DFT-PBEsol predicts that VP₂O₇ [No. 14] ((001)-plane biaxial strain: -1.6%) has a longest distance from O to its first shell of neighbours of 1.605 Å and a strain normal to the (001) plane of 0.281 %.
DFT-PBE predicts that TaNbO₅ [No. 6] (under uniaxial strain of -1.5% in the [100] direction) has a longest distance from O to its first shell of neighbours of 2.211 Å and a mean transverse strain of 0.464 %.
DFT-PBE gives Ag₂ZnO₂ [No. 14] ((100)-plane biaxial strain: -1%) a longest distance from O to its first shell of neighbours of 2.244 Å and a strain normal to the (100) plane of 1.320 %.
DFT-PBE gives ordered Hf₀.₅Ti₀.₅O₂ [No. 7] ((001)-plane biaxial strain: +1%) a longest distance from O to its first shell of neighbours of 2.186 Å and a strain normal to the (001) plane of -0.979 %.
DFT-PBEsol predicts that W3MoO12 [Amm2] (-3% uniaxial strain along [100]) has a longest distance from O to its first shell of neighbours of 1.892 Å and a mean transverse strain of 1.122 %.
DFT-PBEsol gives TiSiO₄ [No. 3] (under uniaxial strain of +1.6% in the [010] direction) a longest distance from O to its first shell of neighbours of 1.815 Å and a mean transverse strain of -0.167 %.
DFT-r2SCAN predicts that BaPbO₃ [No. 74] (under uniaxial strain of -1.5% in the [100] direction) has a longest distance from O to its first shell of neighbours of 2.183 Å and a mean transverse strain of 0.382 %.
DFT-r2SCAN gives BaMgTe₂O₇ [No. 40] (under uniaxial strain of +3% in the [100] direction) a longest distance from O to its first shell of neighbours of 2.071 Å and a mean transverse strain of -0.985 %.
DFT-PBEsol gives TaSbO₅ [No. 38] a longest distance from O to its first shell of neighbours of 2.202 Å.
DFT-PBEsol gives Nb₃MoO₈ [No. 21] (under uniaxial strain of -1.5% in the [001] direction) a longest distance from O to its first shell of neighbours of 2.170 Å and a mean transverse strain of 0.536 %.
DFT-PBEsol gives MgZnO2 [Ima2] (+2.25% uniaxial strain along [010]) a longest distance from O to its first shell of neighbours of 1.996 Å and a mean transverse strain of -0.816 %.
DFT-PBEsol gives SnWO₅ [No. 6] (under uniaxial strain of +3.6% in the [001] direction) a longest distance from O to its first shell of neighbours of 2.130 Å and a mean transverse strain of -0.376 %.
DFT-PBE predicts that TiTaO₄ [No. 31] ((100)-plane biaxial strain: +2%) has a longest distance from O to its first shell of neighbours of 2.159 Å and a strain normal to the (100) plane of -1.439 %.
DFT-r2SCAN predicts that ordered Hf₀.₇₅Zr₀.₂₅O₂ [No. 1] has a longest distance from O to its first shell of neighbours of 2.254 Å.
DFT-PBE predicts that Rb2PbO3 [Cmc21] (-3% biaxial strain in the (001) plane) has a longest distance from O to its first shell of neighbours of 2.226 Å and a strain normal to the (001) plane of 1.232 %.
DFT-PBEsol gives monoclinic ZrO2 [P21/c] (-1% uniaxial strain along [010]) a longest distance from O to its first shell of neighbours of 2.249 Å and a mean transverse strain of 0.483 %.
DFT-PBEsol predicts that ScInGa₂O₆ [No. 8] ((001)-plane biaxial strain: +1%) has a longest distance from O to its first shell of neighbours of 2.222 Å and a strain normal to the (001) plane of -0.855 %.
DFT-PBE predicts that WTi₂VO₈ [No. 12] ((010)-plane biaxial strain: +1%) has a longest distance from O to its first shell of neighbours of 2.048 Å and a strain normal to the (010) plane of -0.663 %.
DFT-PBEsol gives GeSi2O6 [C2] (+0.8% uniaxial strain along [100]) a longest distance from O to its first shell of neighbours of 1.745 Å and a mean transverse strain of -0.169 %.
DFT-PBEsol gives TiHf₂NbO₈ [No. 3] (under uniaxial strain of -0.75% in the [010] direction) a longest distance from O to its first shell of neighbours of 2.100 Å and a mean transverse strain of 0.338 %.
DFT-PBEsol gives K₃TaNb₂O₉ [No. 8] ((001)-plane biaxial strain: +3%) a longest distance from O to its first shell of neighbours of 2.270 Å and a strain normal to the (001) plane of -2.055 %.
r2SCAN+D3(BJ) gives Al₂Ge₄O₁₁ [No. 2] (under uniaxial strain of +1% in the [010] direction) a longest distance from O to its first shell of neighbours of 1.946 Å and a mean transverse strain of -0.280 %.
DFT-PBE gives KBiZr₂O₆ [No. 25] (external pressure of 5 GPa) a longest distance from O to its first shell of neighbours of 2.370 Å and a change in volume of -3.803 %.
DFT-PBEsol predicts that Ta₃VO₁₀ [No. 6] (external pressure of 6 GPa) has a longest distance from O to its first shell of neighbours of 2.152 Å and a change in volume of -3.303 %.